LiMgInMo3O12 (space group P-1)
functional: r2SCAN meta-GGA
electrons per atom (filled shells, O 2p): 4.8
band centre from the valence band top (filled shells, O 2p): -2.02 eV

Na2MgZnSb2 (space group Ibam)
functional: r²SCAN+rVV10
electrons per atom (filled shells, Zn 3d): 10
band centre from the valence band top (filled shells, Zn 3d): -7.32 eV
electrons per atom (filled shells, Sb 5s): 1.8
band centre from the valence band top (filled shells, Sb 5s): -9.05 eV
electrons per atom (filled shells, Sb 5p): 4.7
band centre from the valence band top (filled shells, Sb 5p): -2.12 eV

rock-salt holmium mononitride
functional: r2SCAN meta-GGA
electrons per atom (filled shells, Ho 5d): 1.4
band centre from the valence band top (filled shells, Ho 5d): -2.11 eV
electrons per atom (filled shells, N 2p): 4.1
band centre from the valence band top (filled shells, N 2p): -1.91 eV

ordered Sr4.5Ca0.5Si3 (space group I4/m)
functional: r2SCAN meta-GGA
electrons per atom (filled shells, Si 3p): 4.1
band centre from the Fermi level (filled shells, Si 3p): -1.25 eV

Pd3CuZn (space group Cmcm)
functional: r2SCAN meta-GGA
electrons per atom (filled shells, Pd 4d): 9.5
band centre from the Fermi level (filled shells, Pd 4d): -2.56 eV
electrons per atom (filled shells, Cu 3d): 9.8
band centre from the Fermi level (filled shells, Cu 3d): -2.19 eV
electrons per atom (filled shells, Zn 3d): 10
band centre from the Fermi level (filled shells, Zn 3d): -7.01 eV

B20 chromium monosilicide
functional: r2SCAN meta-GGA
electrons per atom (filled shells, Cr 3d): 5.3
band centre from the Fermi level (filled shells, Cr 3d): -2.20 eV
electrons per atom (filled shells, Si 3p): 2.8
band centre from the Fermi level (filled shells, Si 3p): -4.27 eV

ScNb2Pd9 (space group I4/mmm)
functional: r2SCAN meta-GGA
electrons per atom (filled shells, Sc 3d): 1.7
band centre from the Fermi level (filled shells, Sc 3d): -2.35 eV
electrons per atom (filled shells, Nb 4d): 4.0
band centre from the Fermi level (filled shells, Nb 4d): -3.03 eV
electrons per atom (filled shells, Pd 4d): 9.2
band centre from the Fermi level (filled shells, Pd 4d): -3.19 eV

titanium oxysulfate (TiO(SO4)) (space group Pnma)
functional: r2SCAN meta-GGA
electrons per atom (filled shells, Ti 3d): 2.0
band centre from the valence band top (filled shells, Ti 3d): -3.67 eV
electrons per atom (filled shells, S 3p): 1.2
band centre from the valence band top (filled shells, S 3p): -6.78 eV
electrons per atom (filled shells, O 2p): 4.8
band centre from the valence band top (filled shells, O 2p): -3.19 eV

KNa2PO3S (space group Cm)
functional: r2SCAN meta-GGA
electrons per atom (filled shells, K 3p): 6.0
band centre from the valence band top (filled shells, K 3p): -12.32 eV
electrons per atom (filled shells, P 3p): 1.4
band centre from the valence band top (filled shells, P 3p): -5.38 eV
electrons per atom (filled shells, O 2p): 5.1
band centre from the valence band top (filled shells, O 2p): -2.68 eV

Na2BiSbS4 (space group P2/m)
functional: r2SCAN meta-GGA
electrons per atom (filled shells, S 3p): 4.9
band centre from the valence band top (filled shells, S 3p): -2.35 eV

MnPd3In2 (space group Cmmm)
functional: r2SCAN meta-GGA
electrons per atom (filled shells, Mn 3d): 5.4
band centre from the Fermi level (filled shells, Mn 3d): -3.45 eV
electrons per atom (filled shells, Pd 4d): 9.4
band centre from the Fermi level (filled shells, Pd 4d): -3.31 eV
electrons per atom (filled shells, In 5s): 1.0
band centre from the Fermi level (filled shells, In 5s): -6.65 eV

C19H13CoNO5 (space group C2/c)
functional: r²SCAN+rVV10
electrons per atom (filled shells, N 2p): 2.2
band centre from the valence band top (filled shells, N 2p): -7.85 eV
electrons per atom (filled shells, H 1s): 0.7
band centre from the valence band top (filled shells, H 1s): -7.11 eV
electrons per atom (filled shells, Co 3d): 7.2
band centre from the valence band top (filled shells, Co 3d): -1.85 eV